We ran r2SCAN on HSE06 geometries on Sc on Ti's site in anatase TiO2 (I41/amd) (charge 0, spin 1/2, about C2v symmetry, nucleus: Ti with 6 O at 1.83 to 2.09 Å, 2.09 Å from the atom with the most spin, mean of 2 alike) (remark: a lower, rearranged state exists) and found that its quadrupole coupling eQVzz/h of ⁴⁷Ti is 21.7 MHz and its net spin on the atom (in its Voronoi cell) is -0.023 electrons.

When the Ca(Al)-Ti(Al) associate in AlN (charge +1, spin 1/2, about C1 symmetry, nucleus: Ti with 4 N at 1.85 to 1.93 Å, part of the defect, 4.76 Å from the atom with the most spin) is calculated with r2SCAN on HSE06 geometries (remark: not checked against measurements; the sign means little, as η is near 1), the quadrupole coupling eQVzz/h of ⁴⁷Ti is -18.8 MHz.

When the Ti(Hf)-Va(O) associate in HfO4Si (I41/amd) (charge -1, spin 1/2, about Cs symmetry, nucleus: Ti with 7 O at 2.11 to 2.27 Å, part of the defect and with the most spin) is calculated with r2SCAN on HSE06 geometries (remark: not checked against measurements), the quadrupole coupling eQVzz/h of ⁴⁷Ti is 56.1 MHz.